DFT results

compound & symmetry & system & theory & remark & E$_{surf}$ [J/m2] \\
\hline
Sc$_{2}$Au$_{3}$Ag (110) surface & P4mm, no. 99 & 7.4 Å thick layer & PET-OMAD-S (machine-learned potential) & - & 1.1 \\
MnPtCuAl (110) surface & F$\bar{4}$3m, no. 216 & 6.4 Å thick layer & HSE & doubtful: it includes the strain energy of another functional's geometry & 1.3 \\
BaGa2Ge2 & P-3m1 & (10-11) surface, 10.0 Å film & r2SCAN+rVV10 & doubtful: it includes the strain energy of another functional's geometry & 0.5 \\
Ba$_{2}$Pt$_{6}$SiAs (11$\bar{2}$0) surface & R$\bar{3}$m, no. 166 & 6.7 Å thick layer & HISS & doubtful: it includes the strain energy of another functional's geometry & 0.9 \\
La$_{5}$FeAg$_{2}$ (100) surface & Pbam, no. 55 & 9.1 Å thick layer & vdW-DF3-opt2 & doubtful: it includes the strain energy of another functional's geometry & 0.8 \\
HfTaNiSi2 & C2/m & (010) surface, 5.7 Å film & PET-OMat-S (machine-learned potential) & - & 2.3 \\
AgTlI$_{2}$ (100) surface & I4/mcm, no. 140 & 8.2 Å thick layer & GGA-PBEsol & - & 0.1 \\
Ra$_{2}$YMoO$_{6}$ (110) surface & Fm$\bar{3}$m, no. 225 & 8.9 Å thick layer & r2SCAN+rVV10 & doubtful: it includes the strain energy of another functional's geometry & 1.5 \\
K$_{2}$CaSn$_{2}$S$_{4}$ (010) surface & C2/m, no. 12 & 8.1 Å thick layer & optPBE-vdW & doubtful: it includes the strain energy of another functional's geometry & 0.5 \\
PtPdNi$_{2}$ (11$\bar{2}$0) surface & R3m, no. 160 & 6.7 Å thick layer & GGA-PBEsol & - & 2.2 \\
Pd$_{2}$Au$_{6}$Al (110) surface & C2/m, no. 12 & 5.8 Å thick layer & PET-OMat-S (machine-learned potential) & - & 0.9 \\
ordered Ba$_{2}$As$_{0.5}$P$_{0.5}$ (101) surface & P4/mmm, no. 123 & 4.4 Å thick layer & MACE-MPA-0 (machine-learned potential) & - & 0.2 \\
CaAuInGa (100) surface & C2/m, no. 12 & 15.6 Å thick layer & r²SCAN & doubtful: it includes the strain energy of another functional's geometry & 0.8 \\
Sc$_{6}$BiSe$_{3}$ (010) surface & P2$_{1}$/m, no. 11 & 7.7 Å thick layer & r²SCAN & - & 1.0 \\
VPd3 & Pm-3m & (111) surface, 4.4 Å film & r2SCAN+SOC & - & 1.6 \\
Ti$_{6}$ZnAs$_{2}$ (10$\bar{1}$0) surface & P$\bar{6}$2m, no. 189 & 5.9 Å thick layer & HSE12s & doubtful: it includes the strain energy of another functional's geometry & 2.2 \\